Calculated properties

At the HSE06 level, NaSr$_2$AcTe$_3$Se (Pm) shows an energy of formation of -1.84 eV/atom.

According to optB88-vdW, Mn$_3$GaN (P4/mmm) (remark: not the ground state) has a calculated band gap of 0.00 eV.

At the HISS level, MnCo$_4$Ga$_3$ (R$\bar{3}$m) (-3.6% biaxial strain in the (0001) plane) shows a density of states within about 0.2 eV of the Fermi level of 0.315 states/eV per atom, a spin polarisation near the Fermi level of -42.02 % and a largest spin moment on one atom of 4.078 μB.

At the r²SCAN level, Cu$_2$ThSb$_2$ (P$\bar{3}$m1) (on the lattice of Na2ThSb2) shows a mean distance to the nearest neighbour of 2.835 Å and a mean distance from the Cu site to its 7 nearest neighbours of 2.914 Å.

At the GGA-PBEsol level, PrFeSi (P4/nmm) shows a density of states within about 0.2 eV of the Fermi level of 2.285 states/eV per atom, a spin polarisation near the Fermi level of 63.77 % and a largest spin moment on one atom of 1.903 μB.

According to r²SCAN+rVV10, TiNbMoGe (P4mm) has a density of states within about 0.2 eV of the Fermi level of 0.684 states/eV per atom and a mean Fermi velocity of 3.540 10⁵ m/s.

According to HSE06, Zr$_4$As$_3$PTe$_2$Se$_2$ (P1) has an energy of mixing from Zr2As2TeSe and Zr2P2TeSe in the Imm2 structure of 2.284 meV/atom.

At the GGA-PBEsol level, Al$_2$B$_2$SbAs$_3$ (Cm) (remark: without LO-TO splitting) shows a top optical phonon of 590 cm-1.